{"formula": "La2TiTe", "sg": "R-3m", "xc": "r²SCAN", "remark": "not the ground state", "density of states N(E) averaged over approximately EF ± 0.2 eV [states/eV per atom]": 0.672, "avg. Fermi velocity vF [10⁵ m/s]": 2.380, "spin polarization near the Fermi level [%]": -16.56, "maximum local spin moment [μ_B]": 1.484}
{"formula": "Re3Si4", "sg": "I4/mmm", "case": "pressurized to 8 GPa", "xc": "r²SCAN", "density of states N(E) averaged over approximately EF ± 0.2 eV [states/eV per atom]": 0.366}